Simulation summary

With GAM, we obtain for tetragonal HgGeSb₂ (No. 122) a D(E) averaged from about 0.2 eV below to about 0.2 eV above EF of 0.098 states/eV per atom.